Compound & System & Method & Remark & Result \\
\hline
bare α-Al2O3(0001) & surface Al atom (bonded to 3 O, and to N of the adsorbate; 0.4 Å above the adsorbate-free surface's top heavy atom) beside intact adsorbed SiMe3(NMe2), coverage 0.73 per nm² & PBEsol ΔSCF on r²SCAN+rVV10 geometries & its lab check passed, but had no case like this; its calibration, in a metal, may not carry over & core-level Al 2p3/2 binding energy (from the vacuum level of the adsorbate-free surface, calibrated to one measured line) 78.04 eV \\
bare (10$\bar{1}$0) face of AlN & surface Al atom (bonded to 3 N, and to O of the adsorbate; 0.1 Å above the adsorbate-free surface's top heavy atom) beside intact adsorbed acetylacetone (enol), θ = 1.08 nm⁻² & r²SCAN ΔSCF on r²SCAN+rVV10 geometries & its lab check passed, but had no case like this; its calibration, in a metal, may not carry over; at best metastable, as a reacted form is lower & core-level Al 2p3/2 binding energy (from the vacuum level of the adsorbate-free surface, calibrated to one measured line) 78.44 eV \\
bare RuAl(110) & Al atom (bonded to C and 2 Cl, and to 2 Ru and Al of the surface) of intact adsorbed AlMeCl2, coverage 1.00 per nm² & r²SCAN ΔSCF on r²SCAN+rVV10 geometries & its lab check passed, but had no case like this; its calibration, in a metal, may not carry over; at best metastable, as a reacted form is lower & core-level Al 2p3/2 binding energy (from the Fermi level, calibrated to one measured line) 73.22 eV \\
pristine Al(111) & surface Al atom (bonded to 6 Al, and to F of the adsorbate; 0.4 Å above the adsorbate-free surface's top heavy atom) beside reacted CF2 (split into CF (on Al) and F (on Al)), θ = 0.91 nm⁻² & RPBE ΔSCF on r²SCAN+rVV10 geometries & its lab check passed, but had no case like this; other products may be lower & core-level Al 2p3/2 binding energy (from the Fermi level, calibrated to one measured line) 72.96 eV; core-level Al 2p3/2 binding-energy shift (relative to the substrate's own line) 0.31 eV \\
bare NiAl(110) & surface Al atom (bonded to 6 Ni and 2 Al, and to N of the adsorbate; 0.2 Å above the adsorbate-free surface's top heavy atom) beside intact adsorbed NH3, coverage 1.08 per nm² & r²SCAN ΔSCF on r²SCAN+rVV10 geometries & its lab check passed, but had no case like this; its calibration, in a metal, may not carry over & core-level Al 2p3/2 binding energy (from the Fermi level, calibrated to one measured line) 72.80 eV \\